{"compound": "SrAg₄AsSb", "space_group": "R3m, #160", "system": "neutral Ag vacancy defect (Vac_Ag) (6-fold site), 28-atom cell, μi = μi(pure element)", "method": "DFT (PBEsol)", "ΔEf [eV]": 0.3}
{"compound": "RuNi2Si6", "space_group": "I4/mmm", "system": "(100) surface, 5.8 Å film", "method": "DFT (PBEsol)", "calculated band gap [eV]": 0.0}
{"compound": "3R-InSe", "system": "two-dimensional crystal, 2L", "method": "PET-MAD-S 1.6+D3(BJ) (machine-learned potential)", "cleavage energy Ecl [J/m2]": 0.3}
{"compound": "WCrO₆", "space_group": "Imma, #74", "method": "LAK", "calculated band gap [eV]": 0.0}
{"compound": "wurtzite GaP(11-20) slab", "space_group": "P6₃mc, #186", "system": "5.7 Å slab", "experimental value": "GaP (F-43m): ionisation energy = 5.86 eV", "method": "HSE06@PBE", "IP [eV]": 6.1}
{"compound": "Te₁₁Se(001) slab", "space_group": "C2, #5", "system": "11.8 Å slab", "method": "DFT-LDA", "remark": "doubtful: it includes the strain energy of another functional's geometry", "surface energy γ [J/m2]": 0.5}
{"compound": "GaAlN₂(11-20) slab", "space_group": "P3m1, #156", "system": "4.7 Å slab", "method": "DFT (PBEsol)", "IP [eV]": 5.5}
{"compound": "TaWS₂Te₂", "space_group": "Cm, #8", "system": "two-dimensional crystal, 1-layer", "method": "r²SCAN+D3(BJ)", "remark": "doubtful", "work function [eV]": 5.6}
{"compound": "TiSnS4", "space_group": "Imma", "system": "(110) surface, 5.1 Å film", "method": "DFT-LDA", "surface energy γ [J/m2]": 0.5}
{"compound": "Li₂TaNbO₆", "space_group": "R3, #146", "method": "DFT (PBEsol)", "εs": 41}
{"compound": "Si₅C₃", "space_group": "Pm, #6", "system": "neutral C vacancy defect (Vac_C) (site 2 of 3), silicon-rich, 32 atoms/cell", "method": "PBEsol+D3(BJ)", "remark": "doubtful: it includes the strain energy of another functional's geometry", "ΔEf [eV]": 0.2}
{"compound": "WMoPt₃Al₇", "space_group": "P312, #149", "system": "Ga incorporated on the Pt sublattice (Ga_Pt) (site 2 of 3), 11.1% Ga doping", "method": "r2SCAN meta-GGA", "D(E) averaged from about 0.4 eV below to about 0.4 eV above EF [states/eV per atom]": 0.440}
{"compound": "alpha-TiCl₃", "space_group": "R-3, #148", "system": "two-dimensional crystal, 2L", "method": "HSEsol", "maximum site-projected spin moment [Bohr magnetons]": 0.910}
{"compound": "1T-HfS₂", "space_group": "P-3m1, #164", "system": "two-dimensional crystal, 1-layer", "method": "r²SCAN+D3(BJ)", "orientationally averaged effective hole mass (harmonic average) [m_e]": 0.268}
{"compound": "Ti4Pt4Si3Ge", "space_group": "P-43m", "method": "DFT (PBEsol)", "formation enthalpy [eV/atom]": -1.0}
{"compound": "HfSnS₄", "system": "two-dimensional crystal", "method": "DFT (PBEsol)", "calculated band gap [eV]": 0.3}
{"compound": "Sc₂Al(11-20) slab", "space_group": "P6₃/mmc, #194", "system": "12.2 Å slab", "method": "DFT (PBE)", "calculated band gap [eV]": 0.0}
{"compound": "VCoNiSi₃(11-20) slab", "space_group": "R3m, #160", "system": "5.7 Å slab", "method": "PET-OMat-S (machine-learned potential)", "surface energy γ [J/m2]": 1.9}
{"compound": "PtNiGe2", "space_group": "Pmn21", "system": "(100) surface, 3.6 Å film", "method": "r²SCAN+rVV10", "work function [eV]": 5.1}
{"compound": "WHfO₄(010) slab", "space_group": "Pmmm, #47", "system": "10.3 Å slab", "method": "DFT (PBEsol)", "work function [eV]": 5.5}
{"compound": "tetragonal PbTiO₃", "system": "neutral Ti vacancy defect (Vac_Ti), periodic cell with 30 atoms", "method": "HSE06 hybrid DFT", "calculated largest Eg near the Fermi energy [eV]": 1.971, "calculated energy gap between occupied and unoccupied states [eV]": 0.412}
{"compound": "GaAlNP(11-20) slab", "space_group": "P3m1, #156", "system": "3.5 Å slab", "method": "DFT (PBEsol)", "surface energy γ [J/m2]": 0.5}
{"compound": "Nb3Ir", "space_group": "Pm-3n", "system": "neutral Ir vacancy, 32-atom cell", "method": "SCAN", "D(E) averaged from about 0.4 eV below to about 0.4 eV above EF [states/eV per atom]": 0.748}
{"compound": "SnGe7Si2", "space_group": "Cm", "system": "B substituting for Ge (site 4 of 7), 1 in 21", "method": "DFT (PBEsol)", "D(E) averaged from about 0.4 eV below to about 0.4 eV above EF [states/eV per atom]": 0.102}
{"compound": "PdNiGeSi(010) slab", "space_group": "P2₁/m, #11", "system": "5.1 Å slab", "method": "DFT-LDA", "remark": "doubtful", "D(E) averaged from about 0.2 eV below to about 0.2 eV above EF [states/eV per atom]": 0.402}
{"compound": "CsK₃Cl₄(11-20) slab", "space_group": "R-3m, #166", "system": "11.6 Å slab", "method": "DFT (PBE)", "mean nearest-neighbor separation [Å]": 3.154, "slab thickness d between the centres of the outermost atoms [Å]": 9.802, "smallest interatomic separation [Å]": 3.066}
{"compound": "Ge₂SSe", "system": "two-dimensional crystal, -1.2% in-plane biaxial strain", "method": "DFT (PBEsol)", "E_vac − E_CBM [eV]": 3.5}
{"compound": "Zn2SSe", "space_group": "P3m1", "system": "(11-20) surface, 5.8 Å film", "method": "PBE+D4", "remark": "doubtful: it includes the strain energy of another functional's geometry", "surface energy γ [J/m2]": 0.5}
{"compound": "HgZnTe₂(11-20) slab", "space_group": "R3m, #160", "system": "8.8 Å slab", "method": "DFT (PBE)", "E_vac − E_CBM [eV]": 3.7}
{"compound": "RuCuAl₂", "space_group": "P4/mmm, #123", "method": "DFT-LDA", "average volume per atom [Å3/atom]": 13}
{"compound": "Pb₄SOSeTe", "space_group": "P2/m, #10", "method": "DFT (PBEsol)", "calculated band gap [eV]": 0.0}
{"compound": "pyrite-type ZnSe2", "space_group": "Pa-3", "system": "(110) surface, 8.8 Å film", "method": "DFT (PBEsol)", "mean nearest-neighbor separation [Å]": 2.429, "slab thickness d between the centres of the outermost atoms [Å]": 8.718, "smallest interatomic separation [Å]": 2.369}